BeSnP2, slab cut parallel to the (110) plane, ca. 10 Å thick, in the ordered crystal's own setting; DFT-LDA; electron affinity (EA) 4.92 eV
Hf3Se2S4, sheet; revPBE; electron affinity (EA) 4.90 eV
(010)-oriented RbAgHfTe3 surface in P2_1/m, no. 11, 12.5 Å slab; LAK; electron affinity (EA) 3.55 eV
(110)-oriented rock-salt lead monotelluride surface in Fm-3m, no. 225, 9.3 Å slab; DFT (PBE); electron affinity (EA) 3.83 eV [expt.: PbTe (Fm-3m): electron affinity 4.7 eV]
(11-20)-oriented Al2CS surface in R3m, no. 160, 6.8 Å slab; DFT (PBE); electron affinity (EA) 3.92 eV
(100)-oriented In2Al2S5O surface in C2, no. 5, 4.5 Å slab; DFT (PBEsol); electron affinity (EA) 5.11 eV
boron nitride (BN) in P-6m2, no. 187, 2D sheet, 2 ML; DFT (PBEsol) (remark: doubtful); electron affinity (EA) 1.55 eV [expt.: BN (cubic, F-43m): electron affinity -0.3 eV]
(001)-oriented Na2LiNi3O6 surface in P-1, no. 2, 6.2 Å slab; DFT (PBEsol); electron affinity (EA) 3.35 eV
AlGaSeS, 2D sheet; DFT (PBE) (remark: doubtful); electron affinity (EA) 3.86 eV
CdI2-type hafnium(IV) sulfide, 2D sheet, 1 layer thick; optB88-vdW; electron affinity (EA) 5.33 eV
hexagonal La2O3 in P-3m1, (001) surface, 12.1 Å film; HSE06 hybrid DFT; electron affinity (EA) 1.09 eV [expt.: La2O3 (P-3m1): electron affinity 1.9 eV]
Mo4SeS3Te4, 2D sheet; DFT (PBEsol) (remark: doubtful); electron affinity (EA) 4.60 eV